Calculated properties

Within LDA, MgPbSSe (R3m) (+2.4% [0001] uniaxial strain) is found to have a volume of 23 Å³ per atom.
Within PBEsol, Ni₅MgAs (P4/mmm) is found to have a volume of 12 Å³ per atom.
Within rev-vdW-DF2, SnBr₂I₂ (C2/c) (at 2 GPa) is found to have a volume of 35 Å³ per atom.
Mg₃Cu₂Pb₂P₄ (P-3m1) was studied in PBEsol, where its volume equals 19 Å³ per atom.